saddle point for the gas-phase GeH4 + HI → GeH3I + H2 protonolysis reaction, on the S = 0 spin surface | ωB97X-D3(BJ) | imag. freq. (abs. value) 906 cm-1 | Ge–H distance for the extra bond between the two reactants 1.93 Å | Mayer bond order of the additional Ge–H bond between the two reactants 0.22 | Hirshfeld charge of the first reactant fragment 0.34 e
the transition state of the gas-phase silylation Pt(CH3)3Cp + Si2H6 → Pt(SiH3)(CH3)2Cp + SiH3CH3, singlet path | ωB97X-D3(BJ) | imag. freq. (abs. value) 193 cm-1 | Pt–Si distance for the extra bond between the two reactants 2.43 Å | Mayer bond order of the additional Pt–Si bond between the two reactants 0.60 | Hirshfeld charge of the first reactant fragment -0.01 e